Simulation summary

Q: What does r2SCAN+SOC give for Au2Pt in C2/m, monoclinic (+2.4% [100] uniaxial strain)?
A: The electronic DOS in a window of about ±0.2 eV centered on the Fermi energy is 0.480 states/eV per atom and the σ (uniaxial, tension positive) is 1.306 GPa.